## O vacancy near the interface of SiO2 on relaxed Si0.75Ge0.25(001), 3.1 Å into the amorphous SiO2 from interface 1, at a site bonded to 2 Si
HISS results
remark: one site in one model; shallow levels aren't counted
sole stable charge state within the Si0.75Ge0.25 band gap: 0.00 e